Q: What does PBE+rVV10L give for the (110) face of zinc-blende GaSb in F-43m, #216 (8.8 Å thick film) (remark: doubtful: it includes the strain energy of another functional's geometry)?
A: The γ_surf is 0.57 J m-2.

Task: estimate the DFT (LDA) result for the (110) surface of CuBS2 in I-42d (3.6 Å film) (remark: doubtful: it includes the strain energy of another functional's geometry).
Answer: γ_surf 0.62 J m-2

Task: estimate the DFT-PBEsol result for a thin (101)-oriented layer of Co2B (thickness ≈ 8 Å, P substituted for the outermost B).
Answer: ⟨dNN⟩ 2.072 Å, vertical height h between the lowest and highest atoms 7.195 Å and minimum distance d_min from a substitution site to any atom in the rest of the slab 2.143 Å

Task: estimate the DFT-r2SCAN result for a neutral Hg-site vacancy in Ba2CuHgS4 in P4/mmm, #123 (32-atom supercell) (remark: doubtful).
Answer: DOS near EF (about ±0.4 eV) 0.309 states/eV per atom

Task: estimate the SCAN result for a neutral Al vacancy (site 5 of 6) in TiTa2NbAl12 in Pmmm (32-atom cell).
Answer: DOS near EF (about ±0.4 eV) 0.364 states/eV per atom

Q: What does PBE+D4 give for Ga4Se3S in Pm, #6?
A: The calculated largest spacing between adjacent energy levels near the Fermi level is 1.105 eV and the calculated energy gap between occupied and unoccupied states is 1.105 eV.

Task: estimate the DFT-PBEsol result for the (100) face of cassiterite (SnO2) (7.2 Å thick film) (remark: doubtful: it includes the strain energy of another functional's geometry).
Answer: γ_surf 1.31 J m-2

Measurements on InSb (zinc blende, F-43m) find a work function of 4.77 eV.
Q: What does DFT-PBEsol give for the (100) face of β-Sn-type InSb (11.6 Å thick film)?
A: The vacuum work function is 4.38 eV.